Calculated properties

DFT-r2SCAN gives Mg6RhAu2 (P-3m1) an absorption of a small sphere in water (400 to 700 nm) of 16 μm²/μm³ and an absorption of a small sphere in water (700 to 1350 nm) of 4.4 μm²/μm³.
DFT-r2SCAN predicts that Ta2SiC (P63/mmc) has a permittivity at 633 nm (ε1) of 10 and a permittivity at 633 nm (ε2) of 39.
DFT-r2SCAN predicts that Zr3CuAl3Ge2 (P-62m) has a wavelength (dip in reflectance) of 720 nm and a reflectance (dip in reflectance) of 52 %.
DFT-r2SCAN predicts that CrAl3 (C2/m) has a nearest neighbours (Cr–Al) of 2.67 Å and a nearest neighbours (Al–Al) of 2.69 Å.
DFT-r2SCAN gives LiAcIr2Ga2 (P-3m1) an interband ε2 (3 eV) of 9.5 and an interband ε2 (5 eV) of 5.4.
r2SCAN+rVV10 predicts that Mo3Te2S4 (P3m1) has a mean Bader charge (Mo) of 1.09 e, a mean Bader charge (Te) of -0.26 e and a mean Bader charge (S) of -0.69 e.
DFT-r2SCAN predicts that LaNiB4 (I4/mmm) has a states at the Fermi level of 0.39 per eV per atom.
DFT-r2SCAN gives Cs2TlSc3F12 (R-3m) a hole mass (in the ab plane) of 13 m_e and a hole mass (along c) of 5.2 m_e.
r2SCAN+rVV10 gives C2H6SeSCl2 (P21) a hole mass (along a) of 5.1 m_e, a hole mass (along b) of 6.2 m_e and a hole mass (normal to the ab plane) of 10 m_e.
DFT-r2SCAN gives Sc2PdGe3 (Cm) a bulk modulus of 100 GPa.
DFT-r2SCAN predicts that Ta3B2 (P4/mbm) has an electrons per atom (filled shells, Ta 5d) of 3.9, a band centre from the Fermi level (filled shells, Ta 5d) of -2.66 eV, an electrons per atom (filled shells, B 2p) of 2.6 and a band centre from the Fermi level (filled shells, B 2p) of -3.70 eV.
r2SCAN+rVV10 predicts that C14H32N2O8P2 (P-1) has an energy above hull of 304 meV/atom, a cohesive energy of 4.17 eV/atom and a density of 1.38 g/cm³.